Simulation summary

bare W(110), methanethiol adsorbed, 1.13 nm² cell / rev-vdW-DF2//r2SCAN+rVV10 (remark: this method missed its lab check on desorption) / energy change on adsorption of the intact molecule (negative if bound): -1.64 eV
free-standing HfO$_2$ slab (parent phase: tetragonal P42/nmc, orientation: (110), cation layers: 6), indexed on a 3.6 × 3.6 × 5.2 Å cell, with 1 × (3 O replaced by 2 N) on each face per 26 Å² cell / HSE06 on r2SCAN+rVV10 geometries (remark: this method missed its lab check; it may have no barrier to the lower form; only metastable; the k-mesh can miss a band edge) / mean bulk-based ionization potential (IP) of the top and bottom surfaces: 9.23 eV